Calculated properties

gas-phase dissociative ionization e⁻ + Zr(MeCp)Me → ZrMe⁺ + MeCp + 2 e⁻
functional: B2GP-PLYP-D3(BJ)//ωB97X-D3(BJ)
remark: not checked against measurements
thermochemical threshold Eth(0 K): 10.79 eV

gas-phase dissociative electron attachment e⁻ + MoCl3(NCMe) → MoCl2(NCMe)⁻ + Cl, NCMe: acetonitrile
functional: r²SCAN-D4//ωB97X-D3(BJ)
remark: not checked against measurements; a ground state's spin is unsure
thermochemical threshold Eth(0 K): 1.37 eV

gas-phase dissociative electron attachment e⁻ + Ta(NtBu)(NEtMe) → Ta(NtBu)⁻ + NEtMe
functional: B2GP-PLYP-D3(BJ)//ωB97X-D3(BJ)
remark: not checked against measurements; spin-contaminated
thermochemical threshold Eth(0 K): 3.63 eV

gas-phase ion-pair formation e⁻ + SiMe2(NEt2) → SiMe(NEt2)⁺ + CH3⁻ + e⁻
functional: B2GP-PLYP-D3(BJ)//ωB97X-D3(BJ)
remark: not checked against measurements
thermochemical threshold Eth(0 K): 9.35 eV

e + SiHFCl2 → Cl + SiHFCl+ + 2e (dissociative ionization, gas phase)
functional: CCSD(T)//ωB97X-D3(BJ)
remark: not checked against measurements
thermochemical threshold Eth(0 K): 12.89 eV

gas-phase dissociative electron attachment e⁻ + SnMe3F → SnMe2F⁻ + CH3
functional: CCSD(T)//ωB97X-D3(BJ)
remark: not checked against measurements
thermochemical threshold Eth(0 K): 0.84 eV

gas-phase dissociative ionization e⁻ + TaCl4(StBu) → TaCl3(StBu) + Cl⁺ + 2 e⁻
functional: B2GP-PLYP-D3(BJ)//ωB97X-D3(BJ)
remark: not checked against measurements
thermochemical threshold Eth(0 K): 16.48 eV

e + AlClBr → Cl + AlBr+ + 2e (dissociative ionization, gas phase)
functional: PBE0-D3(BJ)//ωB97X-D3(BJ)
remark: not checked against measurements
thermochemical threshold Eth(0 K): 12.08 eV

gas-phase ion-pair formation e⁻ + ScH(NHMe)2 → Sc(NHMe)2⁺ + H⁻ + e⁻
functional: PBE0-D3(BJ)//ωB97X-D3(BJ)
remark: not checked against measurements
thermochemical threshold Eth(0 K): 7.92 eV

I⁻ formation from gaseous CH2I2 by electron-induced ion-pair dissociation, leaving CH2I⁺
functional: r²SCAN-D4//ωB97X-D3(BJ)
remark: not checked against measurements
thermochemical threshold Eth(0 K): 7.50 eV

appearance of Cl⁺ from gaseous VOCl3 under electron impact (co-products: VOCl2 + 2 e⁻)
functional: PBE0-D3(BJ)//ωB97X-D3(BJ)
remark: not checked against measurements
thermochemical threshold Eth(0 K): 16.19 eV

gas-phase dissociative electron attachment e⁻ + GaMe2(OH2) → GaMe(OH2) + CH3⁻
functional: ωB97M-V//ωB97X-D3(BJ)
remark: not checked against measurements
thermochemical threshold Eth(0 K): 1.41 eV

the gas-phase dissociative ionization e⁻ + SiMe(OEt)3 → SiMe(OEt)2⁺ + OEt + 2 e⁻
functional: r²SCAN-D4//ωB97X-D3(BJ)
remark: not checked against measurements; a structure keeps a stray imaginary mode
thermochemical threshold Eth(0 K): 10.73 eV

gas-phase ion-pair formation e⁻ + Zr(SiMe3)Cl3 → Zr(SiMe3)Cl2⁺ (rearranged) + Cl⁻ + e⁻
functional: ωB97M-V//ωB97X-D3(BJ)
remark: not checked against measurements
thermochemical threshold Eth(0 K): 7.82 eV

gas-phase dissociative electron attachment e⁻ + SiF3(OSiMe3) → SiF3⁻ + OSiMe3
functional: PBE0-D3(BJ)//ωB97X-D3(BJ)
remark: not checked against measurements
thermochemical threshold Eth(0 K): 3.72 eV

e + GeH2FCl → H + GeHFCl+ + 2e (dissociative ionization, gas phase)
functional: r²SCAN-D4//ωB97X-D3(BJ)
remark: not checked against measurements
thermochemical threshold Eth(0 K): 11.95 eV

the gas-phase ion-pair formation e⁻ + GaMe(OMe) → Ga(OMe)⁺ + CH3⁻ + e⁻
functional: ωB97M-V//ωB97X-D3(BJ)
remark: not checked against measurements
thermochemical threshold Eth(0 K): 9.71 eV

the gas-phase dissociative ionization e⁻ + ReO(OH) → ReO + OH⁺ + 2 e⁻
functional: r²SCAN-D4//ωB97X-D3(BJ)
remark: not checked against measurements; a ground state's spin is unsure; lacks the spin-orbit correction
thermochemical threshold Eth(0 K): 18.17 eV

gas-phase dissociative electron attachment e⁻ + HfCp2H → HfCpH⁻ + Cp
functional: r²SCAN-D4//ωB97X-D3(BJ)
remark: not checked against measurements
thermochemical threshold Eth(0 K): 4.39 eV

reaction TiCl(NH3)(g) + e⁻ → TiCl(g) + NH3⁺(g) + 2e⁻
functional: B2GP-PLYP-D3(BJ)//ωB97X-D3(BJ)
remark: not checked against measurements; a ground state's spin is unsure
thermochemical threshold Eth(0 K): 11.14 eV

the gas-phase dissociative ionization e⁻ + dmap → CH2NMe2⁺ + MeCHO + 2 e⁻, parent molecule: 1-dimethylamino-2-propoxyl radical
functional: B2GP-PLYP-D3(BJ)//ωB97X-D3(BJ)
remark: not checked against measurements
thermochemical threshold Eth(0 K): 5.29 eV

reaction Zr(NH2)(g) + e⁻ → Zr⁻(g) + NH2(g)
functional: r²SCAN-D4//ωB97X-D3(BJ)
remark: not checked against measurements; a ground state's spin is unsure; an atom's spin-orbit lowering may be too small
thermochemical threshold Eth(0 K): 3.28 eV

Br⁺ + In + 2e⁻ channel in the electron ionization of gas-phase InBr
functional: PBE0-D3(BJ)//ωB97X-D3(BJ)
remark: not checked against measurements
thermochemical threshold Eth(0 K): 15.61 eV

gas-phase ion-pair formation e⁻ + Rh(thd)(CO) → Rh(thd)⁻ + CO⁺ + e⁻, thd: 2,2,6,6-tetramethyl-3,5-heptanedionato
functional: B2GP-PLYP-D3(BJ)//ωB97X-D3(BJ)
remark: not checked against measurements; a ground state's spin is unsure
thermochemical threshold Eth(0 K): 15.99 eV